First-principles data

- orthorhombic Mo9Se11: r²SCAN enthalpy of formation -0.56 eV per atom
- hexagonal PtPb, neutral Pt monovacancy: r2SCAN with the RPA's correction RPA-corrected E_f(V_Pt) 0.98 eV
- tetragonal Sr3Sc2O6 (101) in I4/mmm: r²SCAN ionisation energy 4.65 eV
- Bi2Te2O5(TeO3)2 in P21/c: r²SCAN crystallographic density D_x 6.90 g/cm^3, decomposition energy (negative if stable) -6 meV per atom, cohesion energy 3.81 eV per atom [experiment: Bi2Te2O5(TeO3)2 (chekhovichite, P21): density 7.005 g/cm³ (from X-ray cell)]
- tetragonal Mg8Be7GeTe16 (101) in I-4: r²SCAN (remark: may be polar) surface formation energy 0.42 J/m^2
- TiMoC2 in R-3m: r²SCAN crystallographic density D_x 6.85 g/cm^3, decomposition energy (negative if stable) 108 meV per atom, cohesion energy 6.90 eV per atom, N(E_F) 0.31 per eV per atom
- tetragonal Ba3In2O5F2 in I4/mmm: r2SCAN+rVV10 enthalpy of formation -2.85 eV per atom
- orthorhombic Y2AuGe in Amm2: r2SCAN, for its lowest face surface energy 0.94 J/m^2, work function Φ 2.80 eV
- trigonal Mg4ZnSe5 in P3m1: HSE06 calculated electronic band gap 2.96 eV
- PdHf6Mo11O48 in Cm: r2SCAN+rVV10 calculated electronic band gap 1.26 eV
- rhombohedral Zn8In7AlP8S8 in R3m: B3LYP calculated electronic band gap 1.93 eV
- monoclinic TiNb5C5 (101) in C2/m: r²SCAN workfunction 3.79 eV
- 1T-NbS2: r²SCAN bulk modulus 35 GPa [experiment: NbS2 (phase not stated): bulk modulus 57 GPa]
- monoclinic Ag3SbTe2S2 (100) in C2: r2SCAN+rVV10 semilocal electron affinity χ = E_vac − E_C 4.73 eV, depth of the valence band maximum below the vacuum level in semilocal DFT 5.27 eV
- CaAg2Te2 in P-3m1: HSE06 calculated smallest valence-to-conduction band separation at the same k-point 1.83 eV, calculated band gap with SOC 1.56 eV
- LiIn5Te8 in P-42m: r2SCAN+rVV10 crystallographic density D_x 5.44 g/cm^3, decomposition energy (negative if stable) 6 meV per atom, cohesion energy 3.00 eV per atom
- Ca2Rh3Si5 in Ibam: r²SCAN net spin moment 0.00 Bohr magnetons per atom
- TmNi2Si2 in I4/mmm, (112) surface: the study of adsorption in HSE06+D4 (starting from r2SCAN's structures) HSE06+D4 adsorption energy of hydrogen -0.783 eV
- triclinic Ba4VN4 in P-1: r²SCAN atomic volume 22.8 Å³ per atom
- triclinic La7LuAg8O16 in P-1: r2SCANh calculated band gap with SOC 3.89 eV, crystallographic density D_x 6.23 g/cm^3, decomposition energy (negative if stable) 10 meV per atom
- monoclinic AgInMo2O8 in C2: r²SCAN r2SCAN electronic dielectric constant 4.72
- Sc2Te in Pnma: a learned potential, on slabs that it relaxed and DFT didn't weighted surface energy ⟨γ⟩ from the Wulff construction (slabs optimised with an ML potential, not with DFT) 1.14 J/m^2, relative area of the predominant {hkl} family on the equilibrium crystal shape (ECS), from MLIP-optimized slabs without DFT reoptimization 14 %, Wulff shape flatness (MLIP-relaxed slabs, no DFT relaxation) 1.1, Wulff shape elongation (MLIP-relaxed slabs, no DFT relaxation) 1.05, ECS sphericity from MLFF-relaxed slabs without DFT relaxation 0.97
- triclinic Ba2V2O7 in P-1: r2SCAN, with faces that a learned potential relaxed and DFT didn't formation energy of a 5 nm nanoparticle from MLIP-relaxed slabs (no DFT relaxation) -2.969 eV per atom
- luzonite-type InGa3N4 (111): r²SCAN (remark: may be polar) surface formation energy 2.06 J/m^2
- monoclinic KLaSiSe4 in P21: DD-r2SCANH with spin-orbit coupling calculated electronic band gap 3.73 eV
- tetragonal SrCaMnO4 in I4mm: r²SCAN atomic volume 12.1 Å³ per atom
- cubic Mg3HgSe4 in P-43m: r2SCAN+rVV10 crystallographic density D_x 4.58 g/cm^3, decomposition energy (negative if stable) 31 meV per atom, cohesion energy 3.26 eV per atom
- Zr2CO in R-3m: r²SCAN enthalpy of formation -1.97 eV per atom
- tetragonal Mg2Cd3S5 in I-4m2: r2SCAN+rVV10 area fraction of {001} facets in the Wulff shape 2.7 %
- WCo in P63/mmc, (0001) surface, no spin: PBEsol surface formation energy 3.67 J/m^2
- triclinic Ag16RhSn7Te8S16 in P1: r2SCAN+rVV10 bulk modulus 41 GPa
- monoclinic Hf2CuGe2 (001) in C2/m: r²SCAN surface formation energy 1.54 J/m^2